Compound & Symmetry & System & Functional & Remark & Result \\
\hline
rhombohedral Bi$_{2}$Sn$_{3}$Se$_{6}$ & R-3m, rhombohedral & free holes & HSE06 + SOC & - & thermopower at 900 K for a doping level of 1e+18 cm⁻³ 97 uV/K; thermopower at 900 K for a doping level of 1e+19 cm⁻³ 111 uV/K; thermopower at 900 K for a doping level of 1e+20 cm⁻³ 184 uV/K; thermopower at 900 K for a doping level of 1e+21 cm⁻³ 90 uV/K \\
monoclinic CaTiGe$_{2}$O$_{7}$ & C2, monoclinic & - & r2SCAN & signs depend on the cell's orientation & second-harmonic generation coefficient d14 -2.78 pm/V; second-harmonic generation coefficient d23 2.60 pm/V; second-harmonic generation coefficient d22 -0.40 pm/V; second-harmonic generation coefficient d16 -0.08 pm/V \\
Ca4As2S & I-42d & - & r2SCAN & signs depend on the cell's orientation & piezoelectric tensor component e$_{14}$ 0.19 C m⁻²; piezoelectric tensor component e$_{36}$ 0.61 C m⁻² \\
monoclinic Ag$_{4}$HgGe$_{2}$S$_{7}$ & Cc, monoclinic & - & r2SCAN & - & E$_{f}$ -0.30 eV per atom \\
monoclinic Ca$_{3}$HfZr$_{2}$N$_{6}$ & C2/m, monoclinic & - & HSE06 + SOC & - & intrinsic conductivity normalised by the scattering time τ along the axis of highest σ at 900 K 0.0018 ×10¹⁸ per Ω m s; second-largest eigenvalue of the σ/τ tensor at zero doping and 900 K 0.0018 ×10¹⁸ per Ω m s; electrical conductivity divided by relaxation time (undoped, third-best conducting axis, 900 K) 0.0014 ×10¹⁸ per Ω m s \\
orthorhombic Zn$_{2}$InTaN$_{4}$ & Pmn2$_{1}$, orthorhombic & - & HSE06 & - & electronic contribution to the dielectric constant 5.74; refr. index 2.40; birefringence Δn 0.094; normal-incidence reflectance below the band gap 0.169; optical polarizability 15.5 Å³ per formula unit \\
orthorhombic NaGe$_{3}$P$_{3}$ & Pmc2$_{1}$, orthorhombic & - & r2SCAN & - & n$_{a}$ 3.169; n (E ∥ b) 2.577; n (E ∥ c) 2.920 \\
monoclinic PtSnSe$_{4}$ & P2/m, monoclinic & free holes & HSE06 + SOC & - & (PF/τ)_max (300 K) 4.6 ×10¹⁰ W/(m K² s); (PF/τ)_max (600 K) 13 ×10¹⁰ W/(m K² s); (PF/τ)_max (900 K) 22 ×10¹⁰ W/(m K² s) \\